Mg2B (R3m) by r²SCAN → energy width ΔE of the hyperbolic window 0.43 eV, average interband ε₂ between 800 and 2500 nm 45
intermetallic CsTl$_6$Bi$_2$ (P4/mmm) by r2SCAN+rVV10 → energy width ΔE of the hyperbolic window 0.00 eV, average interband ε₂ between 800 and 2500 nm 31